{"compound": "amorphous Ga-Zn oxide (Ga:Zn = 1:2)", "system": "O atom (bonded to 1 Ga and 3 Zn at 1.93 to 2.03 Å), defect-free, quenched sample 1", "method": "LAK on r2SCAN geometries", "remark": "such values missed their lab check; a learned potential made the glass", "quadrupole coupling C_Q of ¹⁷O [MHz]": 1.55}
{"compound": "amorphous InGaZnO4", "system": "O atom (bonded to 1 In and 2 Ga; 2.96 Å from the defect) at interstitial H (charge -1; as a hydroxyl; nearest metals Ga at 2.2 Å, Ga at 2.5 Å, Ga at 2.7 Å, Zn at 2.8 Å and In at 3.0 Å)", "method": "LAK on r2SCAN geometries", "remark": "such values missed their lab check; a learned potential made the glass; metals trap two of the electrons, and in HSE06 such forms are almost never as stable as charge +1; includes a lasting rearrangement of the glass", "quadrupole coupling C_Q of ¹⁷O [MHz]": 4.81}
{"compound": "amorphous Ga₂O₃", "system": "O atom (bonded to 3 Ga; 2.97 Å from the defect) at an O vacancy holding one H (charge -1; as H on metal; the missing O was bonded to 3 Ga; nearest metals Ga at 1.5 Å, Ga at 1.7 Å, Ga at 2.2 Å, Ga at 2.9 Å and Ga at 3.4 Å)", "method": "HSE06 on r2SCAN geometries", "remark": "such values missed their lab check; a learned potential made the glass; metals trap two of the electrons, and in HSE06 such forms are almost never as stable as charge +1; includes a lasting rearrangement of the glass", "quadrupole coupling C_Q of ¹⁷O [MHz]": 4.97}
{"compound": "amorphous oxide with a metal composition of In:Ga:Zn = 1:1:2", "system": "O atom (bonded to 1 In and 3 Zn; 3.22 Å from the defect) at an O vacancy holding one H (charge +1; as H on metal; the missing O was bonded to 1 Ga and 2 Zn; nearest metals Zn at 1.7 Å, Zn at 1.8 Å, Ga at 2.6 Å, Zn at 3.1 Å and Ga at 3.2 Å)", "method": "r²SCAN", "remark": "such values missed their lab check; a learned potential made the glass", "quadrupole coupling C_Q of ¹⁷O [MHz]": -3.08, "field-gradient asymmetry η": 0.61}
{"compound": "a-InGaO (In:Ga = 1:1)", "system": "O atom (bonded to 1 In and 2 Ga; 2.74 Å from the defect) at interstitial H (charge +1; as a hydroxyl; nearest metals Ga at 2.5 Å, Ga at 2.7 Å, In at 2.7 Å, In at 2.7 Å and Ga at 2.8 Å)", "method": "LAK on r2SCAN geometries", "remark": "such values missed their lab check; a learned potential made the glass", "quadrupole coupling C_Q of ¹⁷O [MHz]": 5.85}
{"compound": "amorphous oxide with a metal composition of In:Ga:Zn = 5:1:3", "system": "O atom (bonded to 4 In; 2.87 Å from the defect) at an O vacancy holding two H (charge +2; as one H on metal and a hydroxyl; the missing O was bonded to 3 In and 1 Ga; nearest metals Ga at 1.8 Å, In at 2.3 Å, In at 2.3 Å, In at 2.3 Å and In at 3.5 Å)", "method": "r²SCAN", "remark": "such values missed their lab check; a learned potential made the glass", "quadrupole coupling C_Q of ¹⁷O [MHz]": 2.24, "field-gradient asymmetry η": 0.88}
{"compound": "amorphous In-Ga-Zn oxide (In:Ga:Zn = 4:2:3)", "system": "O atom (bonded to 2 In and 1 Ga; 3.00 Å from the defect) at an O vacancy (charge 0; the missing O was bonded to 1 In and 2 Ga; nearest metals Ga at 1.5 Å, In at 1.7 Å, Ga at 2.9 Å, In at 3.0 Å and Zn at 3.2 Å)", "method": "LAK on r2SCAN geometries", "remark": "such values missed their lab check; a learned potential made the glass", "quadrupole coupling C_Q of ¹⁷O [MHz]": 4.91}
{"compound": "amorphous oxide with a metal composition of In:Ga:Zn = 2:1:1", "system": "O atom (bonded to 3 In and 1 Zn; 2.50 Å from the defect) at interstitial H (charge -1; as H on metal; nearest metals In at 1.8 Å, Zn at 2.0 Å, In at 2.8 Å, In at 2.9 Å and Ga at 2.9 Å)", "method": "HSE06 on r2SCAN geometries", "remark": "such values missed their lab check; a learned potential made the glass; usually not the lowest form at this charge", "quadrupole coupling C_Q of ¹⁷O [MHz]": -2.74}